DFT results

When the band of the wag of NH2 bonded to Hf and Si (mixed with the Si-N stretch of NH2 bonded to Hf and Si; the 2nd highest in wavenumber of 3 such; one mode per cell) at the reacting site after the step N-HfCl3* + N2H4 → N-HfCl2(NHNH2)* + HCl (earlier: HfCl4 binds at N-H and loses Cl as HCl) on (0001) surface of β-Si3N4 bearing 6.0 NH2 and 6.0 NH per square nanometer (1.5 nm² surface cell) is calculated with DFT-PBEsol (remark: not checked against measurements; the product may have lower forms), the out-of-plane IR intensity per cell is 18 km/mol.
We ran rev-vdW-DF2 on the band of the Si-O stretch of OH bonded to Si (one mode per cell) at the reacting site after the step O-HfCl3* + H2S → O-HfCl2(SH)* + HCl (earlier: HfCl4 binds at O-H and loses Cl as HCl) on alpha-cristobalite SiO2 (101) surface carrying 4.9 × 10¹⁴ single silanols/cm² (1.6 nm² surface cell) (remark: not checked against measurements; the product may have lower forms) and found that its out-of-plane IR intensity per cell is 45 km/mol.
When the band of the O-H stretch of OH bonded to Ga (one mode per cell) at the reacting site after the step O-H* + AlMe3 → O-AlMe2* + CH4 on amorphous InGaZnO4 surface carrying 6.9 × 10¹⁴ OH/cm² (1.2 nm² surface cell) is calculated with DFT-PBEsol (remark: not checked against measurements; one small patch, and a learned potential made the glass; the product may have lower forms), the out-of-plane IR intensity per cell is 5.7 km/mol.
We ran rev-vdW-DF2 on the band of the antisymmetric deformation of CH3 bonded to N (the lower in wavenumber of 2 such; one mode per cell) at the reacting site after the step Ti(NMe2)4 → Ti(NMe2)3* + NMe2* on (2×2)-O/Ru(0001), 0.25 ML in hcp hollow sites (1.0 nm² surface cell) (remark: not checked against measurements; the product may have lower forms) and found that its out-of-plane IR intensity per cell is 0.0 km/mol.
We ran rev-vdW-DF2 on the band of the N-C stretch of CH3 bonded to N (mixed with the N-C stretch of CH2 bonded to C and N; rock of CH3 bonded to N; the higher in wavenumber of 2 such; one mode per cell) at the reacting site after the step Hf(NEtMe)4 → Hf(NEtMe)3* + NEtMe* on clean silicon (100) surface with p(2×2) dimer buckling (1.2 nm² surface cell) (remark: not checked against measurements; the product may have lower forms) and found that its out-of-plane IR intensity per cell is 5.2 km/mol.
When the band of the symmetric Mo-O stretch of O bonded to Ga and Mo (one mode per cell) at the reacting site after the step MoO2Cl2 → MoO2Cl* + Cl* on bare GaAs(110) surface (1.4 nm² surface cell) is calculated with r²SCAN+rVV10 (remark: not checked against measurements; the product may have lower forms), the out-of-plane IR intensity per cell is 0.0 km/mol.
When the band of the umbrella of CH3 bonded to N (mixed with the antisymmetric deformation of CH3 bonded to N; 7 modes per cell) at the reacting site after the step Hf(NMe2)4 → Hf(NMe2)3* + NMe2* on bare AlN(10-10) surface (0.9 nm² surface cell) is calculated with r²SCAN+rVV10 (remark: not checked against measurements; the product may have lower forms), the out-of-plane IR intensity per cell is 2.6 km/mol.
When the band of the rock of CH3 bonded to Al (mixed with the antisymmetric Al-O stretch of O bonded to three Al; bend of OH bonded to two Al; the highest in wavenumber of 3 such; one mode per cell) at the reacting site after the step O-SiMe3* + Al2Me6 → O-Al2Me5* + SiMe4 (earlier: SiMe3(NMe2) binds at O-H and loses NMe2 as HNMe2) on hydroxylated α-Al2O3(0001) surface with 15.3 bridging OH groups per nm² (1.4 nm² surface cell) is calculated with rev-vdW-DF2 (remark: not checked against measurements; the product may have lower forms), the out-of-plane IR intensity per cell is 64 km/mol.
When the band of the C-C stretch of CH bonded to two C and Pt (mixed with the bend of CH bonded to two C and Pt; the 3rd highest in wavenumber of 3 such; one mode per cell) at the reacting site after the step Pt(MeCp)Me3 → C9H15Pt* + H* (Pt(MeCp)Me3 dissociates at a C-H bond of the ring's methyl) on bare Ir(111) (1.0 nm² cell) is calculated with r²SCAN+rVV10 (remark: not checked against measurements; the product may have lower forms), the out-of-plane IR intensity per cell is 0.0 km/mol.
When the band of the O-H stretch of hydrogen-bonded OH bonded to two Zr (the lower in wavenumber of 2 such; one mode per cell) at the reacting site after the step O-H* + SiMe3(NMe2) → O-SiMe3* + HNMe2 on hydroxylated m-ZrO2(001) with 7.5 bridging OH/nm² (1.1 nm² surface cell) is calculated with DFT-PBEsol (remark: not checked against measurements; the product may have lower forms; rough, from few k-points), the IR intensity per cell summed over both in-plane directions is 1900 km/mol.
When the band of the N-C stretch of CH3 bonded to N (mixed with the C-C stretch of CH3 bonded to C; the lower in wavenumber of 2 such; one mode per cell) at the reacting site after the step O-H* + Hf(NEtMe)4 → O-Hf(NEtMe)3* + HNEtMe on Ge(100)-(2×1), with one OH and one H on each dimer, and every OH on the same side of the row (1.3 nm² cell) is calculated with DFT-PBEsol (remark: not checked against measurements; the product may have lower forms), the out-of-plane IR intensity per cell is 1.5 km/mol.